First-principles data

[revPBE+D3] tetragonal HgCd₂SeTe₂ [No. 119], (100)-oriented surface, film 4.6 angstroms in thickness: EA = 3.64 eV